crystal; space group; system; method; remark; dipole moment per step-edge period μ_step (positive for a work function decrease) [D]
cubic wolfram; Im-3m; step running along [0-11] that results from misorientation towards (100) on the (211) surface, unreconstructed, one layer high, from the vicinal (411) surface with terraces 4.6 Å wide; RPBE on rescaled PBEsol geometries; such dipoles came out smaller than the few measured ones; 0.171